First-principles data

r²SCAN run on amorphous InGaZnO4, Zn atom (bonded to 4 O; 3.36 Å from the defect) at interstitial H (charge -1; as H on metal; nearest metals Zn at 1.7 Å, Ga at 1.7 Å, Zn at 2.7 Å, Ga at 3.2 Å and Ga at 3.2 Å) (remark: such values missed their lab check; a learned potential made the glass; usually not the lowest form at this charge) finished: ⁶⁷Zn quadrupole coupling C_Q (eQV_zz/h) = -23.6 MHz, electric field gradient asymmetry parameter = 0.36